Computed values

## Cu2InAlO4 [P-3m1]
hybrid DFT (HSE06) results
formation enthalpy: -1.59 eV per atom

## YMg2Pt [Cmcm]
DFT (r2SCAN) results
formation enthalpy: -0.76 eV per atom

## Co5Ru2Si [Pbam, orthorhombic]
DFT (r2SCAN) results
formation enthalpy: 0.01 eV per atom

## LiNiCoF6 [P4_2nm, tetragonal]
r2SCAN+U results
formation enthalpy: -2.45 eV per atom